DFT results

half-reaction [Pd(OH)5(H2O)]⁻(aq) + 2 H⁺(aq) + 2 e⁻ → [Pd(OH)3(H2O)]⁻(aq) + 2 H2O by r2SCAN-D4/SMD//B3LYP-D4 with no outer waters (remark: the same calculation in ωB97M-V/SMD missed its lab check; the method's mean absolute error on like measurements is 0.26 V) → standard reduction potential vs SHE 1.00 V
amorphous gallium-zinc oxide (1:1 Ga:Zn), O atom (bonded to 3 Ga; 2.33 Å from the defect) at interstitial H (charge +1; as a hydroxyl; nearest metals Ga at 2.4 Å, Ga at 2.4 Å, Ga at 2.9 Å, Ga at 3.1 Å and Ga at 3.7 Å) by HSE06 on r2SCAN geometries (remark: such values missed their lab check; a learned potential made the glass) → quadrupole coupling C_Q of ¹⁷O 5.16 MHz
H2S on GaN(0001) terminated by a 3:1 mix of OH and H2O on the top Ga atoms, not dissociated, surface concentration 0.95E14 cm-2 by r2SCAN+rVV10 (remark: the slab has an unscreened polarization field; the surface is metastable, as it has a lower form) → deformation energy of the surface 0.11 eV, deformation energy of the adsorbate 0.01 eV, interaction energy of the deformed adsorbate and surface -0.50 eV, nonlocal dispersion term of the adsorption energy -0.14 eV, zero-point energy change on adsorption 0.07 eV, highest harmonic wavenumber of the adsorbate 2589 cm-1
wurtzite ZnO doped with 25% Ca on the cation sites, (0001)-oriented film at +1% biaxial strain, single Zn36Ca12O48 special quasirandom structure by r2SCAN+rVV10 (remark: not checked against measurements) → lattice constant a 3.404 Å, lattice constant c 5.125 Å
monoclinic (P21/c) Hf0.5Zr0.5O2 with La on 12.5% of the cation sites, Si on 6.25% of the cation sites and compensating vacancies on 3.12% of the O sites, stress-free, one quasi-random Hf13Zr13La4Si2O62 cell by LDA → mean static permittivity (at fixed strain) 19.2, lowest principal static permittivity (at fixed strain) 17.1, middle principal static permittivity (at fixed strain) 19.5, highest principal static permittivity (at fixed strain) 21.1
tetragonal titanium aluminide in P4/mmm, glide on (111) with slip vector 1/6[11-2] by LDA on r2SCAN geometries (remark: not checked against measurements) → unstable stacking fault energy (relaxed only along the normal) 346 mJ/m², fault energy after the whole slip (relaxed only along the normal) 184 mJ/m²
dissociation of adsorbed SiH into adsorbed H and Si on the Ni/Si-terminated NiSi(111) surface by r2SCAN+rVV10//rev-vdW-DF2 (remark: not checked against measurements) → reaction energy (each species adsorbed separately) -0.32 eV
amorphous indium-zinc oxide (1:5 In:Zn), O atom (bonded to 1 In and 3 Zn; 3.15 Å from the defect) at interstitial H (charge -1; as a hydroxyl; nearest metals Zn at 2.4 Å, Zn at 2.5 Å, Zn at 2.5 Å, Zn at 2.5 Å and Zn at 2.6 Å) by LAK on r2SCAN geometries (remark: such values missed their lab check; a learned potential made the glass; it may ionize in a larger cell; metals trap two of the electrons, and in HSE06 such forms are almost never as stable as charge +1) → quadrupole coupling C_Q of ¹⁷O -1.74 MHz
gaseous AlCl(OSiH3)⁻, singlet, anion of: chloro(siloxo)aluminium by ωB97X-D3(BJ) → Hirshfeld charge on the Al atom -0.08 e, Hirshfeld charge on the Cl atom -0.41 e, Hirshfeld charge on the siloxo ligand -0.52 e
gas-phase DEA reaction SiBr2I2 + e⁻ → SiBr2I + I⁻ by PBE0-D3(BJ)//ωB97X-D3(BJ) (remark: not checked against measurements) → thermochemical threshold energy at 0 K -0.10 eV
zincblende gallium arsenide in F-43m, Cr dopant on a Ga site, spin-polarized, total moment 2 μB at charge state +1 and 3 μB at charge state 0 by HISS (remark: may be a broken-symmetry spin state; such barriers missed their lab check, and real ones can be far lower) → classical capture barrier from the configuration-coordinate curves (hole capture at charge 0) 0.02 eV, Marcus capture barrier (hole capture at charge 0) 0.02 eV
m-hafnium oxide, Rh dopant on a Hf site, total magnetic moment 1 μB for q = -2 and 0 μB for q = -3, metastable configuration at q = -3 by r2SCAN (remark: this method missed its lab check) → transition level above valence band (-2/-3) 3.79 eV, transition level below conduction band (-2/-3) 0.79 eV